With r²SCAN+rVV10, we obtain for monoclinic (P21/c) Hf0.5Zr0.5O2 with La on 6.25% of the cation sites, Y on 6.25% of the cation sites and compensating vacancies on 3.12% of the O sites (stress-free, one quasi-random Hf14Zr14La2Y2O62 cell) (remark: not checked against measurements) a theoretical band gap (counting any defect levels) of 3.90 eV.

With CCSD(T)//PBE0-D3(BJ), we obtain for the gas-phase reaction SiI3OH → SiI2O + HI (remark: the same calculation in ωB97M-V missed its lab check on main-group barriers; the saddle lies below the separated products) an activation enthalpy at 298 K (one step) of 224.0 kJ/mol.

With r²SCAN+rVV10, we obtain for HF on NH-terminated θ-TaN(0001), a complete NH layer occupying the next N sites (non-dissociative adsorption, θ = 1.12 nm⁻²) (remark: an idealized termination) a deformation energy of the surface of 0.06 eV, a deformation energy of the adsorbate of 0.03 eV, an interaction energy of the deformed adsorbate and surface of -0.57 eV, a nonlocal dispersion term of the adsorption energy of -0.09 eV, a zero-point energy change on adsorption of 0.06 eV and a highest harmonic wavenumber of the adsorbate of 3553 cm-1.

With CCSD(T)//ωB97X-D3(BJ), we obtain for gaseous Mo(CO)(CNMe) (name: carbonyl(methyl isocyanide)molybdenum) (remark: not checked against measurements) an anion vertical detachment energy of 1.64 eV.